Simulation summary

formula  space group  measured  theory  result
NiC6ON2H4Cl2  P2/c, #13  -  r²SCAN+rVV10  largest atomic moment 1.59 μB; magnetisation 0.00 T; lead of parallel spins over the best other order -3 meV per magnetic atom
NaGaGe2O6  C2/c  -  HSE06 hybrid DFT  theoretical band gap 4.83 eV
ZnCN2  I-42d, #122  -  r²SCAN+rVV10  hole mass in the lightest direction 1.03 mₑ; hole mass in the heaviest direction 4.69 mₑ; distance from the holes' edge to the other spin's 0.00 eV; holes' distance to the next band at their edge 0.10 eV
zinc-blende AlAs  F-43m, #216  band gap = 2.2 eV (zinc blende, 300 K)  HSE06 hybrid DFT  theoretical band gap 2.10 eV
AcRh3Sn2  P6/mmm  -  r2SCAN meta-GGA  shear modulus 69 GPa; Young's modulus 176 GPa
ordered CuAlTe1.5S0.5  C2, #5  -  r²SCAN+rVV10  density 5.04 g/cm³; energy above competing phases 33 meV/atom; cohesive energy 3.79 eV/atom
ZnTiNb2O8  P2, #3  -  r2SCAN meta-GGA  density 5.35 g/cm³; energy above competing phases 23 meV/atom; cohesive energy 6.28 eV/atom
RhZr7Ge8O32  P1, #1  -  r2SCAN meta-GGA  theoretical band gap 0.61 eV